amorphous multicomponent oxide with In, Ga and Zn cations in a mole ratio of 4:2:3, In atom (neighbours O at 2.08, 2.09, 2.17, 2.24, 2.37 and 2.40 Å; nearest metal In at 3.01 Å), defect-free, melt-quenched sample 2 by r²SCAN (remark: not checked against measurements; a learned potential made the glass) → initial-state In 1s core-level binding energy shift relative to the In average in the defect-free film 0.23 eV
amorphous In-Ga-Zn oxide (In:Ga:Zn = 2:1:2), In atom (bonded to 6 O; 3.40 Å from the defect) at interstitial H (charge +1; as a hydroxyl; nearest metals Zn at 2.5 Å, Zn at 2.6 Å, In at 2.8 Å, Zn at 2.9 Å and Zn at 3.0 Å) by r²SCAN (remark: not checked against measurements; a learned potential made the glass; without the cell's charged background, about 0.2 eV higher per unit of positive charge; with the core hole its sign may differ) → initial-state In 1s core-level binding energy shift relative to the In average in the defect-free film -0.03 eV, In 1s binding energy shift without final-state effects, relative to the same atom in the absence of the defect 0.05 eV
amorphous multicomponent oxide with In, Ga and Zn cations in a mole ratio of 2:1:1, In atom (bonded to 6 O; 3.95 Å from the defect) at an O vacancy holding one H (charge -1; as H on metal; the missing O was bonded to 2 In and 1 Ga; nearest metals Ga at 1.5 Å, In at 1.7 Å, In at 2.3 Å, Ga at 3.8 Å and In at 3.9 Å) by r²SCAN (remark: not checked against measurements; a learned potential made the glass; metals trap two of the electrons, and in HSE06 such forms are almost never as stable as charge +1; without the cell's charged background, about 0.2 eV higher per unit of positive charge; with the core hole its sign may differ) → initial-state In 1s core-level binding energy shift relative to the In average in the defect-free film -0.04 eV, In 1s binding energy shift without final-state effects, relative to the same atom in the absence of the defect -0.04 eV
amorphous InGaZnO4 of low density (5.24 g/cm³), In atom (bonded to 5 O; to 6 O without the defect; 3.81 Å from the defect) at interstitial H (charge -1; as H on metal; nearest metals Ga at 1.6 Å, Zn at 2.4 Å, Zn at 2.4 Å, Zn at 2.8 Å and In at 3.0 Å) by r²SCAN (remark: not checked against measurements; a learned potential made the glass; usually not the lowest form at this charge; without the cell's charged background, about 0.2 eV higher per unit of positive charge; with the core hole its sign may differ) → initial-state In 1s core-level binding energy shift relative to the In average in the defect-free film 0.25 eV, In 1s binding energy shift without final-state effects, relative to the same atom in the absence of the defect -0.24 eV
amorphous multicomponent oxide with In, Ga and Zn cations in a mole ratio of 1:1:2, In atom (with a share of the trapped electrons; neighbours O at 2.07, 2.27, 2.28 and 2.32 Å; nearest metal Zn at 2.56 Å; 1.97 Å from the defect) at an O vacancy holding one H (charge -1; as H on metal; the missing O was bonded to 1 In and 2 Zn; nearest metals Zn at 1.6 Å, Zn at 1.9 Å, In at 2.0 Å, Zn at 3.0 Å and Zn at 3.1 Å) by r²SCAN (remark: not checked against measurements; a learned potential made the glass; it may ionize in a larger cell; metals trap two of the electrons, and in HSE06 such forms are almost never as stable as charge +1; without the cell's charged background, about 0.2 eV higher per unit of positive charge; with the core hole its sign may differ) → initial-state In 1s core-level binding energy shift relative to the In average in the defect-free film -0.29 eV, In 1s binding energy shift without final-state effects, relative to the same atom in the absence of the defect -0.06 eV
amorphous In-Ga-Zn oxide (In:Ga:Zn = 3:1:2), In atom (bonded to 6 O; 3.45 Å from the defect) at interstitial H (charge -1; as a hydroxyl; nearest metals Zn at 2.3 Å, Zn at 2.5 Å, In at 2.6 Å, In at 2.6 Å and In at 2.9 Å) by r²SCAN (remark: not checked against measurements; a learned potential made the glass; it may ionize in a larger cell; metals trap two of the electrons, and in HSE06 such forms are almost never as stable as charge +1; without the cell's charged background, about 0.2 eV higher per unit of positive charge; with the core hole its sign may differ) → initial-state In 1s core-level binding energy shift relative to the In average in the defect-free film -0.10 eV, In 1s binding energy shift without final-state effects, relative to the same atom in the absence of the defect 0.24 eV
amorphous In2O3, In atom (bonded to 5 O; 2.42 Å from the defect) at interstitial H (charge -1; as a hydroxyl; nearest metals In at 2.2 Å, In at 2.4 Å, In at 2.5 Å, In at 3.0 Å and In at 3.4 Å) by r²SCAN (remark: not checked against measurements; a learned potential made the glass; it may ionize in a larger cell; metals trap two of the electrons, and in HSE06 such forms are almost never as stable as charge +1; without the cell's charged background, about 0.2 eV higher per unit of positive charge; with the core hole its sign may differ) → initial-state In 1s core-level binding energy shift relative to the In average in the defect-free film 0.75 eV, In 1s binding energy shift without final-state effects, relative to the same atom in the absence of the defect 0.36 eV
amorphous multicomponent oxide with In, Ga and Zn cations in a mole ratio of 10:1:1, In atom (bonded to 6 O; 3.98 Å from the defect) at interstitial H (charge -1; as a hydroxyl; nearest metals In at 2.6 Å, In at 2.6 Å, In at 2.8 Å, In at 2.9 Å and In at 3.0 Å) by r²SCAN (remark: not checked against measurements; a learned potential made the glass; it may ionize in a larger cell; metals trap two of the electrons, and in HSE06 such forms are almost never as stable as charge +1; includes a lasting rearrangement of the glass; without the cell's charged background, about 0.2 eV higher per unit of positive charge; with the core hole its sign may differ) → initial-state In 1s core-level binding energy shift relative to the In average in the defect-free film -0.60 eV, In 1s binding energy shift without final-state effects, relative to the same atom in the absence of the defect -0.14 eV